Computed values

crystal	space group	system	functional	remark	result
tetragonal CuAl2	I4/mcm, tetragonal	C16 structure, in tension along [100], other stresses relaxed	PBEsol	not checked against measurements	engineering strain corresponding to the ideal tensile strength 11.2 %
orthorhombic IrSi	Pnma, orthorhombic	MnP-type structure, axes b < a < c, in tension along [010], other stresses relaxed	r2SCAN	not checked against measurements; in r2SCAN an instability sets in before the peak	engineering strain corresponding to the ideal tensile strength 26.1 %
cubic Pt	Fm-3m, cubic	in tension along [100], other stresses relaxed	PBEsol	not checked against measurements; sensitive to the electronic smearing; in r2SCAN an instability sets in before the peak	engineering strain corresponding to the ideal tensile strength 32.5 %
hexagonal Ge3N4	P63/m, hexagonal	β-Si3N4-type structure, in tension along [10-10], other stresses relaxed	RPBE	not checked against measurements	engineering strain corresponding to the ideal tensile strength 21.2 %
hexagonal AuSn	P63/mmc, hexagonal	NiAs-type structure, in tension along [0001], other stresses relaxed	PBEsol	not checked against measurements	engineering strain corresponding to the ideal tensile strength 7.5 %
Rh2Si	Pnma	Co2Si-type structure, axes b < a < c, in tension along [001], other stresses relaxed	RPBE	not checked against measurements	engineering strain corresponding to the ideal tensile strength 20 %
AlN	P63mc, hexagonal	ordered B-for-Al substitution (1 per 8 Al sites), wurtzite structure, neutral Al7BN8 cell of symmetry P3m1, in tension along [0001], other stresses relaxed	RPBE	not checked against measurements; the structure may change to another form before the highest stress; earlier instabilities weren't tested	engineering strain corresponding to the ideal tensile strength 19.1 %; Δσ_ideal/σ_ideal(pure host) -20.0 %
cubic NbN	Fm-3m, cubic	in tension along [210], other stresses relaxed	r2SCAN	not checked against measurements; in r2SCAN the structure is unstable, or nearly so, even before it's strained; earlier instabilities weren't tested	engineering strain corresponding to the ideal tensile strength 6.2 %